{"compound": "Al₃ScN₄", "space_group": "Cm", "system": "electron carriers", "method": "r²SCAN + spin-orbit coupling", "thermopower at 600 K for a doping level of 1e+18 cm⁻³ [μV K⁻¹]": -541, "thermopower at 600 K for a doping level of 1e+19 cm⁻³ [μV K⁻¹]": -353, "thermopower at 600 K for a doping level of 1e+20 cm⁻³ [μV K⁻¹]": -217, "thermopower at 600 K for a doping level of 1e+21 cm⁻³ [μV K⁻¹]": -126}
{"compound": "Hf₂La₂O₅S₂", "space_group": "I4/mmm", "system": "electron carriers", "method": "HSE06 + spin-orbit coupling", "thermopower at 600 K for a doping level of 1e+18 cm⁻³ [μV K⁻¹]": -535, "thermopower at 600 K for a doping level of 1e+19 cm⁻³ [μV K⁻¹]": -337, "thermopower at 600 K for a doping level of 1e+20 cm⁻³ [μV K⁻¹]": -142}
{"compound": "tetragonal Pb₂CsCl₅", "space_group": "I4/mcm", "system": "electron carriers", "method": "r²SCAN + spin-orbit coupling", "thermopower at 600 K for a doping level of 1e+18 cm⁻³ [μV K⁻¹]": -648, "thermopower at 600 K for a doping level of 1e+19 cm⁻³ [μV K⁻¹]": -450, "thermopower at 600 K for a doping level of 1e+20 cm⁻³ [μV K⁻¹]": -257, "thermopower at 600 K for a doping level of 1e+21 cm⁻³ [μV K⁻¹]": -108}
{"compound": "SrSi₆N₈", "space_group": "Imm2", "system": "electron carriers", "method": "r²SCAN + spin-orbit coupling", "thermopower at 600 K for a doping level of 1e+18 cm⁻³ [μV K⁻¹]": -644, "thermopower at 600 K for a doping level of 1e+19 cm⁻³ [μV K⁻¹]": -446, "thermopower at 600 K for a doping level of 1e+20 cm⁻³ [μV K⁻¹]": -250, "thermopower at 600 K for a doping level of 1e+21 cm⁻³ [μV K⁻¹]": -80}